| Formula | Symmetry | Case | Theory | VBM depth below vacuum [eV] | measured |
|---|---|---|---|---|---|
| (1 3 0) CaLaCuSe2S surface | Cmcm | terminated by Cu over CaS, from the bulk band edges | r2SCAN | 4.39 | - |
| Ba5Sb4 | Cmce | (100) surface, ending in Sb over 2 Ba, from the bulk band edges | HSE06 | 4.39 | - |
| (0 1 0) RhPS surface | Pca21 | terminated by S over Rh, from the bulk band edges | HSE06 | 6.11 | - |
| (0 1 1) GaIrS surface | Pmn21 | terminated by S over Ir, from the bulk band edges | HSE06 | 5.74 | - |
| (0 0 1) ordered Ba0.75Sr0.25S surface | P4/mmm | terminated by BaS over SrS, from the bulk band edges | HSE06 | 4.72 | - |
| InSbS3 | Pnma | (102) surface, ending in S over InSbS, from the bulk band edges | HSE06 | 6.53 | - |
| (1 0 1) CaGe(PO4)2 surface | C2/m | terminated by 2 O over 2 O and P, from the bulk band edges | r2SCAN | 7.93 | - |
| MgMo2O5 | Cmcm | (110) surface, ending in 2 O over O, from the bulk band edges | r2SCAN+U | 4.91 | - |
| (0 0 1) C2H20CuLi2N6O22P6 surface | P-1 | terminated by H (out of LiH) over HN (out of HNO), H (out of CH), N, C (out of CH), O (out of HNO), H, Li (out of LiH) and HN, from the bulk band edges | HSE06 | 7.51 | - |
| Bi3NbO7 | P-1 | (001) surface, ending in half a plane of Bi over O, from the bulk band edges | r2SCAN | 6.70 | - |
| (0 0 1) Ca2Sn3O8 surface | C2/m | terminated by O over O and 2 Sn, from the bulk band edges | HSE06 | 8.22 | - |
| (1 1 0) alpha-CsCl surface | - | terminated by CsCl over CsCl, from the bulk band edges | r2SCAN+rVV10 | 6.06 | CsCl (Pm-3m): ionisation energy 7.71 eV (photoelectric threshold) |
| (0001) Ba3Al3P5 surface | R-3c | terminated by 3 Ba over 3 P, from the bulk band edges | r2SCAN+rVV10 | 3.62 | - |
| (0 0 1) clinopyroxene MgGeO3 surface | - | terminated by O over 2 O, from the bulk band edges | r2SCAN | 7.44 | - |
| (0 0 1) triclinic BiNbO4 surface | - | terminated by O over Bi, from the bulk band edges | r2SCAN | 6.88 | - |
| (0 0 1) La2ScAlS6 surface | P21/c | terminated by half a plane of La2S2 over 2 S, ScAl, 2 S and La2S2, from the bulk band edges | HSE06 | 5.43 | - |